DFT results

the gas-phase reaction SiCl3(CH2CH2CH3) + Si(O)(OSiH3)3 → SiCl3(CH2CH2CH2) + Si(OH)(OSiH3)3 (second reactant: a molecular model of a non-bridging oxygen, which is an Si-O radical; surface modeled: silica) was studied in ωB97M-V//ωB97X-D3(BJ) (remark: not checked against measurements), where its reaction enthalpy at 298 K equals -83.0 kJ/mol, its Gibbs energy of reaction at 100 °C and 1 bar equals -87.0 kJ/mol, its Gibbs energy of reaction at 200 °C and 1 bar equals -88.6 kJ/mol, its Gibbs energy of reaction at 300 °C and 1 bar equals -90.6 kJ/mol and its Gibbs energy of reaction at 400 °C and 1 bar equals -92.7 kJ/mol.
the gas-phase reaction of IrCl3 with HCl giving the oxidative-addition product IrHCl4 was studied in CCSD(T)//ωB97X-D3(BJ) (remark: the same calculation in ωB97M-V missed its lab check on transition metals' reaction enthalpies; strong spin-orbit coupling is left out), where its reaction enthalpy at 298 K equals -23.8 kJ/mol.
Within PW6B95-D3(BJ)//ωB97X-D3(BJ), the gas-phase ligand exchange Cu(Me-amd) + BH3 → CuH + BH2N(C(CH3)(NCH3))(CH3) (Me-amd: N,N'-dimethylacetamidinate) (remark: not checked against measurements) is found to have a reaction enthalpy at 298 K of -109.1 kJ/mol.
the gas-phase reaction AlH2(vinyl) → AlH + C2H4 was studied in CCSD(T)//PBE0-D3(BJ) (remark: not checked against measurements), where its reaction enthalpy at 298 K equals 119.7 kJ/mol.
Within ωB97M-V//ωB97X-D3(BJ), the gas-phase reaction MoOCl4 + HOSiH2OSiH2OH → Mo(OSiH2OSiH2OH)(OH)Cl4 (second reactant: a molecular model of a pair of neighbouring silanols; surface modeled: silica) (remark: not checked against measurements) is found to have a reaction enthalpy at 298 K of 17.7 kJ/mol, a Gibbs energy of reaction at 100 °C and 1 bar of 94.3 kJ/mol, a Gibbs energy of reaction at 200 °C and 1 bar of 115.1 kJ/mol, a Gibbs energy of reaction at 300 °C and 1 bar of 135.7 kJ/mol and a Gibbs energy of reaction at 400 °C and 1 bar of 156.2 kJ/mol.
Within r2SCAN-D4//ωB97X-D3(BJ), the gas-phase reaction of NbCl$_{5}$ with CH$_{3}$CH(CH$_{3}$)OH to form Nb(CH$_{3}$CH(CH$_{3}$)O)Cl$_{4}$ by proton transfer and HCl elimination (remark: the same calculation in ωB97M-V missed its lab check on transition metals' reaction enthalpies) is found to have a reaction enthalpy at 298 K of -40.5 kJ/mol.
the metathesis reaction NbF$_{5}$ + AlH(CH$_{3}$)$_{2}$ → NbHF$_{4}$ + Al(CH$_{3}$)$_{2}$F in the gas phase was studied in ωB97M-V//ωB97X-D3(BJ) (remark: not checked against measurements), where its reaction enthalpy at 298 K equals -37.2 kJ/mol, its Gibbs energy of reaction at 100 °C and 1 bar equals -42.2 kJ/mol, its Gibbs energy of reaction at 200 °C and 1 bar equals -43.6 kJ/mol, its Gibbs energy of reaction at 300 °C and 1 bar equals -45.1 kJ/mol and its Gibbs energy of reaction at 400 °C and 1 bar equals -46.5 kJ/mol.
Within ωB97M-V//PBE0-D3(BJ), the gas-phase reaction Al(CH3CH(CH3)O)(N(CH3)2)2 → Al(N(CH3)2)2 + CH3CH(CH3)O (remark: not checked against measurements) is found to have a reaction enthalpy at 298 K of 494.1 kJ/mol.